First-principles data

WSi2, (110) film, about 11 Å thick, with Ta for the outermost W / SCAN / electron work function: 3.79 eV
Co2Sb in No. 129, (100)-oriented surface, film 9.3 angstroms in thickness / DFT (PBEsol) / electron work function: 4.59 eV